Simulation summary

When TiScB4 in P6/mmm is calculated with DFT (r2SCAN) (remark: doubtful: two programs disagree under PBEsol), the ρph(300 K) in the ab plane is 6.776 uOhm cm and the phonon resistivity ρph parallel to c at T = 300 K is 7.956 uOhm cm.
When Au4V in I4/mmm ((001) biaxial strain, ε = -1.5%) is calculated with DFT-PBEsol, the V/N is 16.1 Å³ per atom.